Calculations on the neutral point defect V$_{Si}$ (next to 1 Mo, 3 Nb, 5 Si and 1 W) in MoWNbSi$_6$ (space group Fmm2) (27-atom supercell) with DFT (PBEsol) yield a mean outward shift of the defect site's first shell of neighbours of 0.010 Å and a largest shift of a host atom of 0.072 Å.
With PBE+D3(BJ), we obtain for the neutral point defect V$_{Se}$ (site 4 of 6) in BiSbSe$_2$ (space group P3m1) (36-atom supercell) a mean outward shift of the defect site's first shell of neighbours of -0.222 Å and a largest shift of a host atom of 0.223 Å.
Calculations on the neutral point defect Zr$_{Cu}$ in CuZrTa (space group I4mm) (27-atom supercell) with DFT (PBEsol) yield a mean outward shift of the defect site's first shell of neighbours of 0.072 Å and a largest shift of a host atom of 0.242 Å.
Calculations on the neutral point defect V$_{N}$ in Ti$_2$N$_2$O (space group Cmc2$_1$) (30-atom supercell) with DFT (PBE) yield a mean outward shift of the defect site's first shell of neighbours of -0.019 Å and a largest shift of a host atom of 0.154 Å.
With PBE+D3(BJ), we obtain for the neutral point defect V$_{S}$ (site 2 of 3) in Sn$_2$S$_3$Te (space group P3m1) (24-atom supercell) a mean outward shift of the defect site's first shell of neighbours of 0.025 Å and a largest shift of a host atom of 0.647 Å.
With PBE+D3(BJ), we obtain for the neutral point defect Ga$_{Se}$ (site 1 of 2) in Ga$_2$SeS (space group P-3m1) (48-atom supercell) a mean outward shift of the defect site's first shell of neighbours of 0.279 Å and a largest shift of a host atom of 0.680 Å.
With DFT (PBEsol), we obtain for the neutral point defect V$_{Li}$ (site 1 of 2) in NbTaLi$_2$S$_6$ (space group R3) (30-atom supercell) a mean outward shift of the defect site's first shell of neighbours of -0.019 Å and a largest shift of a host atom of 0.098 Å.
With DFT (PBEsol), we obtain for the neutral point defect V$_{N}$ (next to 1 Ga, 3 In and 2 Sc) in GaIn$_4$ScN$_6$ (space group C2/m) (24-atom supercell) a mean outward shift of the defect site's first shell of neighbours of 0.013 Å and a largest shift of a host atom of 0.125 Å.
With rev-vdW-DF2, we obtain for a neutral Mo-on-S antisite in WMoS2Se2 (space group P-6m2) (24-atom cell) a mean outward shift of the defect site's first shell of neighbours of -0.073 Å and a largest shift of a host atom of 0.078 Å.
Calculations on a neutral V vacancy in Ta2V (space group I4/mmm) (27-atom cell) with DFT (PBEsol) yield a mean outward shift of the defect site's first shell of neighbours of -0.085 Å and a largest shift of a host atom of 0.086 Å.
With DFT (PBEsol), we obtain for the neutral point defect V$_{Ti}$ in TiZrN$_2$ (space group R-3m) (32-atom supercell) a mean outward shift of the defect site's first shell of neighbours of 0.092 Å and a largest shift of a host atom of 0.105 Å.
Calculations on the neutral point defect V$_{Nb}$ in WNbS$_2$Se$_2$ (space group P-6m2) (24-atom supercell) with PBE+D3(BJ) yield a mean outward shift of the defect site's first shell of neighbours of -0.018 Å and a largest shift of a host atom of 0.054 Å.
With DFT (PBEsol), we obtain for a neutral O vacancy (site 2 of 3) in SiO2 (space group P-1) (36-atom cell) a mean outward shift of the defect site's first shell of neighbours of -0.334 Å and a largest shift of a host atom of 0.556 Å.
With DFT (r2SCAN), we obtain for the neutral point defect V$_{In}$ in Al$_2$GaInN$_4$ (space group P-42m) (64-atom supercell) a mean outward shift of the defect site's first shell of neighbours of 0.037 Å and a largest shift of a host atom of 0.045 Å.
Calculations on the neutral point defect Ag$_{Sn}$ in SnAg$_2$BaSe$_4$ (space group I222) (32-atom supercell) with DFT (r2SCAN) yield a mean outward shift of the defect site's first shell of neighbours of 0.042 Å and a largest shift of a host atom of 0.181 Å.
Calculations on the neutral point defect Al$_{As}$ (site 1 of 6) in AlIn$_5$As$_6$ (space group P1) (24-atom supercell) with DFT (r2SCAN) yield a mean outward shift of the defect site's first shell of neighbours of 0.028 Å and a largest shift of a host atom of 0.077 Å.
Calculations on a neutral Hf vacancy (4-fold site) in Hf5SiN8 (space group F-43m) (28-atom cell) with DFT (PBE) yield a mean outward shift of the defect site's first shell of neighbours of 0.122 Å and a largest shift of a host atom of 0.122 Å.
With DFT (PBE), we obtain for the neutral point defect Mg$_{Zn}$ in ZnMg$_3$O$_4$ (space group R-3m) (32-atom supercell) a mean outward shift of the defect site's first shell of neighbours of -0.026 Å and a largest shift of a host atom of 0.026 Å.
With rVV10, we obtain for a neutral V(Sb) center in GeBiSbTe4 (space group R3m) (28-site supercell) a mean outward shift of the defect site's first shell of neighbours of -0.033 Å and a largest shift of a host atom of 0.290 Å.
With PBE+D3(BJ), we obtain for a neutral Ni vacancy in O1-NiO2 (space group P-3m1) (27-atom cell) a mean outward shift of the defect site's first shell of neighbours of 0.114 Å and a largest shift of a host atom of 0.119 Å.
With DFT (PBE), we obtain for the neutral point defect V$_{N}$ (site 2 of 4) in GeSi$_2$N$_4$ (space group P2$_1$/m) (28-atom supercell) a mean outward shift of the defect site's first shell of neighbours of -0.072 Å and a largest shift of a host atom of 0.228 Å.
With DFT (PBEsol), we obtain for the neutral point defect V$_{Ge}$ (site 3 of 4) in Ge$_6$TeSe$_5$ (space group Cm) (36-atom supercell) a mean outward shift of the defect site's first shell of neighbours of 0.062 Å and a largest shift of a host atom of 0.218 Å.
With DFT (PBE), we obtain for the neutral point defect V$_{O}$ (site 2 of 8) in Sn$_2$HfGeO$_8$ (space group Pm) (24-atom supercell) a mean outward shift of the defect site's first shell of neighbours of -0.034 Å and a largest shift of a host atom of 0.322 Å.
Calculations on the neutral point defect V$_{Ba}$ in NbTiBa$_2$O$_6$ (space group P4/mmm) (30-atom supercell) with DFT (r2SCAN) yield a mean outward shift of the defect site's first shell of neighbours of 0.051 Å and a largest shift of a host atom of 0.171 Å.
With DFT (PBEsol), we obtain for the neutral point defect V$_{H}$ in AgH (space group P3m1) (36-atom supercell) a mean outward shift of the defect site's first shell of neighbours of -0.128 Å and a largest shift of a host atom of 0.135 Å.
With PBE+D3(BJ), we obtain for a neutral Se-on-S antisite (site 3 of 5) in NbMo3S5Se3 (space group P3m1) (36-atom cell) a mean outward shift of the defect site's first shell of neighbours of 0.043 Å and a largest shift of a host atom of 0.052 Å.
Calculations on the neutral point defect V$_{Ge}$ (next to 1 Ge and 3 Si) in Ge$_3$Si$_5$ (space group Amm2) (32-atom supercell) with DFT (PBEsol) yield a mean outward shift of the defect site's first shell of neighbours of -0.332 Å and a largest shift of a host atom of 0.630 Å.
Calculations on the neutral point defect V$_{Ga}$ in GaF$_3$ (space group R-3c) (32-atom supercell) with DFT (PBE) yield a mean outward shift of the defect site's first shell of neighbours of -0.018 Å and a largest shift of a host atom of 0.614 Å.
With DFT (r2SCAN), we obtain for a neutral Li-on-Ta antisite in Li2TaNbO6 (space group R3) (40-atom cell) a mean outward shift of the defect site's first shell of neighbours of 0.082 Å and a largest shift of a host atom of 0.210 Å.
Calculations on the neutral point defect Ge$_{W}$ (next to 2 Ge and 8 Si) in MoW$_3$GeSi$_7$ (space group I4mm) (24-atom supercell) with DFT (PBE) yield a mean outward shift of the defect site's first shell of neighbours of 0.058 Å and a largest shift of a host atom of 0.081 Å.
With DFT (LDA), we obtain for the neutral point defect As$_{In}$ in In$_2$Pt$_{10}$AsP (space group Pmmm) (28-atom supercell) a mean outward shift of the defect site's first shell of neighbours of -0.013 Å and a largest shift of a host atom of 0.035 Å.
With DFT (PBE), we obtain for the neutral point defect V$_{O}$ (site 3 of 6) in AlGa$_3$O$_6$ (space group Cm) (40-atom supercell) a mean outward shift of the defect site's first shell of neighbours of -0.011 Å and a largest shift of a host atom of 0.313 Å.